Calculated properties

SnGa3Pd4Sr2 (P-4m2)
functional: DFT-r2SCAN
number of electrons in occupied 5s states per Sn atom: 1.4
mean energy of the filled tin 5s states measured from the Fermi level: -7.53 eV
number of electrons in occupied 5p states per Sn atom: 2.8
mean energy of the filled tin 5p states measured from the Fermi level: -2.92 eV